Compound; Case; Theory; Adiabatic electron affinity [eV]
gaseous SiMeCl; name: chloro(methyl)silicon; ωB97M-V//ωB97X-D3(BJ); 0.72